Sr–O complex in 6-nm-thick Ga22In14N36 by VASP (HSE06 on PBE+U geometries) => trap level above the valence band edge 0.3672 eV, e⁻ capture barrier 0.651 eV, decimal logarithm of the non-radiative Shockley–Read–Hall lifetime -4.62 s, log10 internal QE at 10 A/cm^2 drive 1.89 %
Pr4PtP3 (Pm-3m), (100) surface plane by RPBE => DFT-RPBE adsorption energy E_ads of H -0.29 eV, CH3 adsorption energy (RPBE) 0.67 eV, E_ads(H) − E_ads(CH3) (RPBE) -0.96 eV
SrLa2Cu6 (P6/mmm) by r²SCAN => calculated bandgap energy 0.0 eV
doped AlGaAsP layer (d = 1.6 µm, N = 1·10¹⁵ cm⁻³) by PBEsol => mixing enthalpy ΔH_mix relative to the binaries 24.0 meV atom⁻¹
MoC on 2.2 nm HfO2 and 1 nm SiO2, cap plane with 2 Y, contact plane with 4 Hf by VASP (PBE) => gate threshold voltage -0.592 V, log₁₀ of the leakage current density through the gate stack -2.93 A/cm², effective workfunction 3.64 eV
zinc-blende gallium phosphide by HSE06 => calculated bandgap energy 2.2 eV [experiment: band gap = 2.24 eV (sphalerite, 298 K)]
La2W3O12 (C2/c) by r²SCAN => net magnetization 0.0 Bohr magnetons per atom
Ca2TeCl2 (P-3m1) by HSE06 => calculated Eg (direct) 4.10 eV